HSE06+D3 predicts that In<sub>2</sub>S<sub>2</sub>Se in R-3m has a bulk modulus K of 35 GPa.
MEAM (force field) predicts that Mn<sub>2</sub>Fe<sub>3</sub>Co<sub>2</sub> intermetallic in Cm (remark: doubtful: this method may have relaxed the cell to another structure than the given one) has a bulk modulus K of 158 GPa.
PET-OMat-S (machine-learned potential) predicts that Mn2Al3Ga3 in P2/m has a bulk modulus K of 107 GPa.
PET-MAD-S 1.6 (machine-learned potential) gives Hf<sub>2</sub>Ga<sub>3</sub> intermetallic in P-1 a bulk modulus K of 106 GPa.
rVV10 predicts that C<sub>6</sub>H<sub>8</sub>Ga<sub>2</sub>O<sub>4</sub> in P-1 has a bulk modulus K of 28 GPa.
PET-OMat-S (machine-learned potential) predicts that Ni<sub>3</sub>SbI<sub>3</sub> in Pm has a bulk modulus K of 37 GPa.
r2SCAN gives alpha-Sn in Fd-3m a bulk modulus K of 43 GPa. Experiment gives Sn (Fd-3m) a bulk modulus of 42.5 GPa (semiconducting form).
SevenNet-0 (machine-learned potential) predicts that Ru3NiSi4 in R3 has a bulk modulus K of 193 GPa.
MACE-MPA-0 (machine-learned potential) gives FeCo<sub>2</sub>Al intermetallic in P4/mmm a bulk modulus K of 190 GPa.
rVV10 predicts that gallium aluminum telluride (Ga<sub>7</sub>AlTe<sub>8</sub>) in P3m1 has a bulk modulus K of 26 GPa.
HSE06 predicts that Ta3WTi2C6 in P-3m1 has a bulk modulus K of 332 GPa.
r2SCAN+D3(BJ) predicts that PS<sub>2</sub> in P-3m1 has a bulk modulus K of 50 GPa.
r2SCAN gives Al<sub>4</sub>N<sub>3</sub>P in Amm2 a bulk modulus K of 158 GPa.
PET-OMAD-S (machine-learned potential) predicts that CaSe2 in C2/c has a bulk modulus K of 45 GPa.
r2SCAN gives BaRa<sub>2</sub>Ga<sub>3</sub>Si<sub>3</sub>H<sub>3</sub> in R3 (fixed BaRa<sub>2</sub>Al<sub>3</sub>Si<sub>3</sub>H<sub>3</sub> cell) a bulk modulus K of 46 GPa.
EAM (force field) gives Co<sub>3</sub>Pd intermetallic in Imm2 a bulk modulus K of 178 GPa.
PET-OMat-S (machine-learned potential) predicts that magnesium cadmium zinc telluride (MgCd<sub>2</sub>Zn<sub>3</sub>Te<sub>6</sub>) in Pmm2 has a bulk modulus K of 38 GPa.
PBEsol predicts that InPb<sub>2</sub> intermetallic in I4/mmm has a bulk modulus K of 45 GPa.
HSE06 gives La<sub>2</sub>AgHg intermetallic in Fm-3m a bulk modulus K of 53 GPa.
PET-OMat-S (machine-learned potential) predicts that ScAgNiGa intermetallic in P-6m2 has a bulk modulus K of 103 GPa.
PET-MAD-S 1.6 (machine-learned potential) gives titanium niobium carbide (Ti<sub>2</sub>Nb<sub>2</sub>C<sub>3</sub>) in C2/m a bulk modulus K of 186 GPa.
PBEsol predicts that lanthanum manganese silicide (LaMnSi<sub>2</sub>) in Cmcm has a bulk modulus K of 116 GPa.
GFN1-xTB (tight binding) predicts that SiGe in Pmma has a bulk modulus K of 77 GPa.
HSE06 predicts that SrMnTeO<sub>6</sub> in P312 has a bulk modulus K of 110 GPa.
PET-OMat-S (machine-learned potential) predicts that PdCoAuIn intermetallic in Pmmm has a bulk modulus K of 122 GPa.
PET-OMat-S (machine-learned potential) gives Zn<sub>3</sub>Pt<sub>2</sub>Ga<sub>4</sub> intermetallic in C2/m a bulk modulus K of 89 GPa.
PBEsol gives WCo2Zn in P4/mmm a bulk modulus K of 234 GPa.
PBEsol gives Nb7Ir in R-3m a bulk modulus K of 207 GPa.
r2SCAN predicts that barium yttrium iron phosphide (BaYFe<sub>4</sub>P<sub>4</sub>) in P4/mmm (at 3 gigapascals) has a bulk modulus K of 132 GPa.
PBEsol predicts that A15 Fe in Pm-3n has a bulk modulus K of 229 GPa. Experimentally, Fe (Im-3m) has a bulk modulus of 169.8 GPa (293 K, soft).
r2SCAN+D3(BJ) gives magnesium indium sulfide (MgIn<sub>2</sub>S<sub>4</sub>) in R-3m a bulk modulus K of 39 GPa.
PET-OMat-S (machine-learned potential) gives nickel copper oxide (Ni<sub>3</sub>CuO) in Pm-3m a bulk modulus K of 81 GPa.